[r²SCAN] (001) Rb3Zn4As4I surface in P4/mmm, #123: work function φ = 6.2 eV
[r2SCAN+rVV10] ZnIn3AsSe4 in R3m, #160: elastic shear modulus = 17 GPa, Young's modulus of elasticity = 43 GPa
[GGA-PBEsol] YSc7O4 in R3m, #160: bulk elastic modulus = 103 GPa
[r2SCAN+rVV10] BPH2 in P3m1: net spin moment = 0.0 μB per atom
[r²SCAN] Pd8Zn9 in Immm: net spin moment = 0.0 μB per atom
[r²SCAN] (001) Cd2B9N9 surface in P2/m, #10: surface formation energy = 0.1 J m-2
[r2SCAN+rVV10] FeTe in I-4m2, #119: ρ = 5.53 g cm⁻³, energy relative to competing phases = 197 meV per atom, atomization energy per atom = 3.62 eV/atom; vs measured: FeTe (P4/nmm): density 6.8 g/cm³, cohesive energy 650 kJ/mol, or 3.37 eV per atom (heats of formation)
[Boltzmann equation in PET-MAD, on a structure that the potential relaxed and DFT didn't] Cs3LiAg2Si3Te9 in P213, temperature: 300: avg. phonon linewidth/frequency (300 K, BTE, ML potential) = 31.34 %